Simulation summary

Crystal & Space group & Case & Theory & Remark & Result \\
\hline
Ti4CoNiAl5 & Pm & (010) plane strained biaxially by -3% & TM & - & DOS within ~0.4 eV of E_F 0.583 states/eV per atom \\
CV2 & Pbcn & at 10 GPa & DFT-LDA & - & DOS within ~0.4 eV of E_F 0.660 states/eV per atom \\
Ga5AlN3As3 & P3m1 & (0001) plane strained biaxially by +2.4% & DFT-LDA & - & DOS within ~0.4 eV of E_F 0.106 states/eV per atom \\
W2Ru4IrPt & C2 & C2 order & r2SCAN+D3(BJ)-ATM+SOC & - & DOS within ~0.4 eV of E_F 0.520 states/eV per atom \\
Fe2CoNiB4 & Pm & Pm ordering & r2SCAN meta-GGA & - & DOS within ~0.4 eV of E_F 0.422 states/eV per atom; spin polarisation near the Fermi level -4.79 %; largest on-site spin moment 1.477 μB; relative energy vs. Amm2 ordering -5.430 meV per atom \\
LuNi2Ge2 & I4/mmm & - & HSE06 hybrid DFT & - & DOS within ~0.4 eV of E_F 0.438 states/eV per atom \\
AuCrTe2 & Cm & - & GGA-PBEsol & not the ground state & DOS within ~0.4 eV of E_F 0.374 states/eV per atom; largest on-site spin moment 2.747 μB \\
L12 CrPd3 & Pm-3m & +1.6% biaxial strain in the (001) plane & WC & - & DOS within ~0.4 eV of E_F 1.200 states/eV per atom; largest on-site spin moment 3.099 μB \\
WTiNb2O8 & Cm & - & GGA-PBEsol & - & DOS within ~0.4 eV of E_F 0.215 states/eV per atom \\
Au3Ag4Cu2Bi3 & P3m1 & constrained to the Au3Ag4Cu2Sn3 lattice & HSE06 hybrid DFT & - & DOS within ~0.4 eV of E_F 0.288 states/eV per atom \\
CsV2S2O & P4/mmm & - & GGA-PBEsol & - & DOS within ~0.4 eV of E_F 0.349 states/eV per atom; G_VRH 45.79 GPa; modulus of elasticity (Hill average) 111.4 GPa; largest on-site spin moment 1.325 μB; Voigt-Reuss-Hill Poisson ratio ν_VRH 0.216; aggregate compressional wave velocity V_P 5.200 km s⁻¹ \\
FePt3Ni2 & P1 & Cm ordering & r2SCAN meta-GGA & - & DOS within ~0.4 eV of E_F 0.696 states/eV per atom; spin polarisation near the Fermi level -52.62 %; largest on-site spin moment 3.341 μB; relative energy vs. C2/m ordering -19.92 meV per atom \\
AgSbTe & Pnma & - & PBEsol+D3(BJ) & - & DOS within ~0.4 eV of E_F 0.153 states/eV per atom \\
Pt5Cu7 & Cm & (001) plane strained biaxially by -1.5% & GGA-PBEsol & - & DOS within ~0.4 eV of E_F 0.616 states/eV per atom; total energy per atom referenced to zero strain 3.527 meV per atom; average in-plane stress (σ_xx + σ_yy)/2 (tensile > 0) -2.976 GPa \\
MnFe8Ni3 & Pmmm & pressurized to 5 GPa & OFR2 & - & DOS within ~0.4 eV of E_F 0.885 states/eV per atom; spin polarisation near the Fermi level -47.00 %; largest on-site spin moment 3.252 μB \\
Co6Sn5Al & Cmmm & opposite spins on successive (001) layers & r2SCAN+rVV10 & - & DOS within ~0.4 eV of E_F 0.386 states/eV per atom; largest on-site spin moment 1.050 μB \\
Ni2Cu5 & C2/c & - & r2SCAN meta-GGA & - & DOS within ~0.4 eV of E_F 0.685 states/eV per atom \\
VTi2Si3C6 & P3m1 & -2% [11-20] uniaxial strain & DFT-LDA & - & DOS within ~0.4 eV of E_F 0.302 states/eV per atom \\
FePt3Pd8 & P2/m & on the lattice of FePt3Ni8 & GGA-PBEsol & - & DOS within ~0.4 eV of E_F 1.088 states/eV per atom; spin polarisation near the Fermi level -3.85 %; largest on-site spin moment 2.823 μB \\
Pd9AuSn2 & P4/mmm & - & HSE06 hybrid DFT & - & DOS within ~0.4 eV of E_F 0.452 states/eV per atom; G_VRH 43.20 GPa; modulus of elasticity (Hill average) 119.1 GPa; elastic stiffness coefficient c11 196.4 GPa; elastic stiffness coefficient c12 149.8 GPa; elastic stiffness coefficient c13 142.9 GPa \\
MnAl3 & P42/mnm & (001) plane strained biaxially by +1.6%, remaining dimensions unchanged & GGA-PBEsol & - & DOS within ~0.4 eV of E_F 0.383 states/eV per atom; spin polarisation near the Fermi level 19.58 %; largest on-site spin moment 0.993 μB; total energy per atom referenced to zero strain 6.147 meV per atom; average in-plane stress (σ_xx + σ_yy)/2 (tensile > 0) 3.907 GPa \\
Sr2Cu2O5 & Pbam & -1% uniaxial strain along [001] & mBEEF & - & DOS within ~0.4 eV of E_F 0.402 states/eV per atom \\
Pb3Au2Hg2Sb4 & P-3m1 & constrained to the Ca3Au2Hg2Sb4 lattice & MVS & doubtful: the average over energy may be far from the value at the Fermi level itself, and can even change the other way & DOS within ~0.4 eV of E_F 0.200 states/eV per atom \\
MoRu12 & Im-3 & (001) plane strained biaxially by +1.5% & r2SCAN meta-GGA & - & DOS within ~0.4 eV of E_F 1.102 states/eV per atom; total energy per atom referenced to zero strain 9.891 meV per atom; average in-plane stress (σ_xx + σ_yy)/2 (tensile > 0) 7.316 GPa \\
SbB2N3 & P63/m & - & DFT-LDA & - & DOS within ~0.4 eV of E_F 0.486 states/eV per atom \\
Au9CuAg2 & Cmmm & - & HISS & - & DOS within ~0.4 eV of E_F 0.216 states/eV per atom \\
TiCr2NbO8 & C222 & constrained to the TiV2NbO8 lattice & SOGGA & - & DOS within ~0.4 eV of E_F 0.319 states/eV per atom; spin polarisation near the Fermi level 98.86 %; largest on-site spin moment 2.362 μB \\
IrMn & P4/mmm & +3.6% shear strain between [110] and [001] & BEEF-vdW & - & DOS within ~0.4 eV of E_F 1.100 states/eV per atom; largest on-site spin moment 2.584 μB; total energy per atom referenced to zero strain 10.03 meV per atom; shearing stress (τ) 6.625 GPa \\
Li2GaMnSe4 & P2/m & ISPIN = 1 & GGA-PBEsol & - & DOS within ~0.4 eV of E_F 0.815 states/eV per atom; energy referenced to the solution from a ferromagnetic initial guess 886.0 meV per Mn atom \\
VWMn4 & P-3m1 & - & GGA-PBEsol & - & DOS within ~0.4 eV of E_F 1.374 states/eV per atom; G_VRH 105.6 GPa; modulus of elasticity (Hill average) 283.5 GPa; elastic stiffness coefficient c11 450.7 GPa; elastic stiffness coefficient c12 237.6 GPa; elastic stiffness coefficient c13 210.4 GPa \\
Au4Ag3CdIn & P1 & - & HSEsol & - & DOS within ~0.4 eV of E_F 0.237 states/eV per atom \\
V11Mn & Immm & - & optPBE-vdW & - & DOS within ~0.4 eV of E_F 1.499 states/eV per atom \\